DFT results

Task: estimate the r2SCAN meta-GGA result for TiTa2S6 (P-31m).
Answer: spectral width of the hyperbolic region 0.50 eV, C* 19, lightness L* 69, CIE a* -4, b* component in CIE L*a*b* color space 19 and minimum ħω_p over polarizations 1.13 eV

Task: estimate the r2SCAN meta-GGA result for Mo2Nb3 (I4/mmm).
Answer: spectral width of the hyperbolic region 0.00 eV, C* 1, lightness L* 82, CIE a* 1, b* component in CIE L*a*b* color space 0.00 and minimum ħω_p over polarizations 6.61 eV

Q: What does r2SCAN meta-GGA give for MgPt2Sc (Fm-3m)?
A: The spectral width of the hyperbolic region is 0.00 eV, the C* is 29, the lightness L* is 84, the CIE a* is 5, the b* component in CIE L*a*b* color space is 29 and the minimum ħω_p over polarizations is 7.57 eV.

Q: What does r2SCAN meta-GGA give for BaRh2B2 (I4/mmm)?
A: The spectral width of the hyperbolic region is 0.00 eV, the C* is 4, the lightness L* is 68, the CIE a* is -3, the b* component in CIE L*a*b* color space is 2 and the minimum ħω_p over polarizations is 2.38 eV.

Task: estimate the r2SCAN meta-GGA result for BaMg2Pd (Cmcm).
Answer: spectral width of the hyperbolic region 0.00 eV, C* 8, lightness L* 80, CIE a* 0.00, b* component in CIE L*a*b* color space 8 and minimum ħω_p over polarizations 2.92 eV

Task: estimate the r2SCAN+rVV10 result for BClHf (P-3m1).
Answer: spectral width of the hyperbolic region 0.62 eV, C* 2, lightness L* 63, CIE a* -1, b* component in CIE L*a*b* color space -2 and minimum ħω_p over polarizations 0.52 eV

Q: What does r2SCAN meta-GGA give for Mg2PtSb (F-43m)?
A: The spectral width of the hyperbolic region is 0.00 eV, the C* is 4, the lightness L* is 80, the CIE a* is 4, the b* component in CIE L*a*b* color space is -1 and the minimum ħω_p over polarizations is 5.47 eV.

Q: What does r2SCAN meta-GGA give for FrHg2 (Imma)?
A: The spectral width of the hyperbolic region is 0.00 eV, the C* is 20, the lightness L* is 49, the CIE a* is 5, the b* component in CIE L*a*b* color space is -19 and the minimum ħω_p over polarizations is 2.65 eV.

Task: estimate the r2SCAN meta-GGA result for InPd5Se (P4/mmm).
Answer: spectral width of the hyperbolic region 0.00 eV, C* 3, lightness L* 81, CIE a* 3, b* component in CIE L*a*b* color space 2 and minimum ħω_p over polarizations 3.26 eV

Q: What does r2SCAN meta-GGA give for NbNi6Sc (Pmm2)?
A: The spectral width of the hyperbolic region is 0.00 eV, the C* is 2, the lightness L* is 81, the CIE a* is -1, the b* component in CIE L*a*b* color space is 2 and the minimum ħω_p over polarizations is 2.99 eV.

Task: estimate the r2SCAN meta-GGA result for PTe2Zr2 (R-3m).
Answer: spectral width of the hyperbolic region 0.32 eV, C* 4, lightness L* 70, CIE a* -4, b* component in CIE L*a*b* color space 2 and minimum ħω_p over polarizations 1.51 eV

Q: What does r2SCAN meta-GGA give for AlZn (R-3m)?
A: The spectral width of the hyperbolic region is 0.00 eV, the C* is 1, the lightness L* is 95, the CIE a* is 0.00, the b* component in CIE L*a*b* color space is 1 and the minimum ħω_p over polarizations is 8.27 eV.

Task: estimate the r2SCAN meta-GGA result for CaNi2Si2 (I4/mmm).
Answer: spectral width of the hyperbolic region 0.00 eV, lightness L* 72, minimum ħω_p over polarizations 5.46 eV and Q_LSP (−ε′/ε″) at 633 nm 0.35

Q: What does r2SCAN+D4 give for WC-type TeZr?
A: The spectral width of the hyperbolic region is 0.00 eV, the C* is 2, the lightness L* is 71, the CIE a* is -1, the b* component in CIE L*a*b* color space is 2 and the Q_LSP (−ε′/ε″) at 633 nm is 0.00.

Q: What does r2SCAN meta-GGA give for Li2In3 (P4/mmm)?
A: The spectral width of the hyperbolic region is 0.00 eV, the C* is 1, the lightness L* is 94, the CIE a* is -1, the b* component in CIE L*a*b* color space is 1 and the minimum ħω_p over polarizations is 5.15 eV.

Q: What does r2SCAN meta-GGA give for HgSrTl2 (Cmcm)?
A: The spectral width of the hyperbolic region is 0.00 eV, the C* is 9, the lightness L* is 87, the CIE a* is -3, the b* component in CIE L*a*b* color space is 8 and the minimum ħω_p over polarizations is 2.60 eV.

Q: What does r2SCAN meta-GGA give for GaPdPt (Pnma)?
A: The spectral width of the hyperbolic region is 0.00 eV, the C* is 8, the lightness L* is 82, the CIE a* is 0.00, the b* component in CIE L*a*b* color space is 8 and the minimum ħω_p over polarizations is 3.82 eV.

Q: What does r2SCAN+rVV10 give for PtScZn (Pnma)?
A: The spectral width of the hyperbolic region is 0.00 eV, the C* is 4, the lightness L* is 79, the CIE a* is -1, the b* component in CIE L*a*b* color space is 4 and the minimum ħω_p over polarizations is 2.70 eV.

Q: What does r2SCAN meta-GGA give for LuPt (Pm-3m)?
A: The spectral width of the hyperbolic region is 0.00 eV, the C* is 22, the lightness L* is 79, the CIE a* is 3, the b* component in CIE L*a*b* color space is 22 and the minimum ħω_p over polarizations is 7.66 eV.

Task: estimate the r2SCAN meta-GGA result for Pt2Sb2Sr (P4/nmm).
Answer: spectral width of the hyperbolic region 0.00 eV, C* 14, lightness L* 76, CIE a* -3, b* component in CIE L*a*b* color space 13 and minimum ħω_p over polarizations 2.82 eV

Task: estimate the r2SCAN meta-GGA result for Li3Sn (P3m1).
Answer: spectral width of the hyperbolic region 0.00 eV, C* 15, lightness L* 67, CIE a* 12, b* component in CIE L*a*b* color space -8 and minimum ħω_p over polarizations 2.19 eV

Q: What does r2SCAN+D4 give for HfSbTe (P4/nmm)?
A: The spectral width of the hyperbolic region is 0.58 eV, the C* is 5, the lightness L* is 75, the CIE a* is -5, the b* component in CIE L*a*b* color space is 0.00 and the minimum ħω_p over polarizations is 1.43 eV.

Task: estimate the r2SCAN+rVV10 result for BiSnTe4 (P-3m1).
Answer: spectral width of the hyperbolic region 0.00 eV, C* 3, lightness L* 86, CIE a* -3, b* component in CIE L*a*b* color space -2 and α_sol (flat surface) 35 %

Task: estimate the r2SCAN+rVV10 result for NS4SiTa2 (P-3m1).
Answer: spectral width of the hyperbolic region 0.44 eV, C* 6, lightness L* 60, CIE a* 1, b* component in CIE L*a*b* color space -6 and α_sol (flat surface) 63 %